[GW (G0W0@HSE06)] In3Ga4AlAs8 (space group Amm2), neutral Al-on-In antisite (site 3 of 3), 32-atom cell: calculated largest spacing between adjacent energy levels near the Fermi level = 1.215 eV, calculated energy gap between occupied and unoccupied states = 1.215 eV
[DFT-PBEsol] MgIrZn2O6 (space group R3), neutral Zn-on-Ir antisite, 40-atom cell: DOS within ~0.4 eV of EF = 0.456 states/eV per atom